Task: estimate the r2SCAN+rVV10 result for an inhibitor layer of CF3C2H4SH (bound by CF3C2H4SH + OH* → C3H4SF3* + H2O) on a-SiO$_2$ with an OH site density of 4.1 sites/nm² (1.45 nm² supercell) (remark: this method missed its lab check on layers' densities and losses; one patch of a glass that a learned potential made; the full layer is unfavourable at 200 °C and 100 Pa; the slab has a lower form; this layer may not form).
Answer: number of molecules per unit area at saturation (until sites run out or further molecules gain over 0.6 eV less than the first) 3.4 molecules per nm²